First-principles data

LAK run on Au3Cu3Sn5Sb (P3m1) (remark: doubtful: it includes the strain energy of another functional's geometry) finished: formation energy = 0.07 eV/atom
rev-vdW-DF2 run on Si7C6Ge (R3m) finished: volume = 12.2 Å³/atom
DFT-LDA run on TaAlN2 (P-6) finished: density of states within about 0.4 eV of the Fermi level = 0.211 states/eV per atom
DFT (PBEsol) run on BaAl2B2O7 (R32), -1.5% biaxial strain in the (0001) plane finished: lattice constant a = 4.941 Å, lattice constant c = 24.95 Å, density = 3.068 g/cm³, mean distance to the nearest neighbour = 1.560 Å, shortest distance from O to its first shell of neighbours = 1.372 Å, longest distance from O to its first shell of neighbours = 1.685 Å [observed: unstrained BaAl2B2O7 (R32): a = 5.001, c = 24.387 Å (single crystal)]
DFT-LDA run on Sc2InN3 (Immm) (remark: doubtful) finished: hole mass (harmonic mean over directions) = 0.574 m_e
DFT (PBE) run on hexagonal close-packed Zn (remark: doubtful) finished: density of states within about 0.2 eV of the Fermi level = 0.197 states/eV per atom
DFT-LDA run on VTiCN (R3m) finished: density of states within about 0.2 eV of the Fermi level = 0.400 states/eV per atom, mean Fermi velocity = 4.481 10⁵ m/s
optB86b-vdW run on CuAsH4 (Cmmm), P = 4 GPa finished: density of states at the Fermi level = 0.188 states/eV per atom
PET-MAD-S 1.6 (machine-learned potential) run on K2RbSbCl6 (Fm-3m) finished: volume = 36.7 Å³/atom
DFT (PBE) run on TiPtSi (F-43m) finished: lowest optical phonon at the zone centre (negative if imaginary) = 247.3 cm⁻¹, mean electronic relative permittivity = 18.24, long-wavelength refractive index (mean over directions) = 4.271, birefringence (extraordinary less ordinary index) = 0.000
r2SCAN meta-GGA run on FeCo3 (Pm-3m) finished: magnetic moment = 2.04 μB/atom
DFT (PBE) run on Al5AsSb4 (Imm2) finished: volume = 28.8 Å³/atom
r2SCAN meta-GGA run on InAl2Sb3 (P3m1) finished: bulk modulus = 52 GPa
DFT (PBEsol) run on ScAlO3 (C2/m), under biaxial strain of +1.6% in the (001) plane, other dimensions fixed finished: static dielectric constant = 12.6
DFT (PBE) run on In2B5AlN8 (P3m1), +1% (0001) biaxial strain finished: volume = 8.9 Å³/atom
PET-OMAD-S (machine-learned potential) run on GeSi5 (C2/m), +2% uniaxial strain along [010] finished: energy relative to the unstrained cell = 2.986 meV/atom, uniaxial stress, positive in tension = 2.335 GPa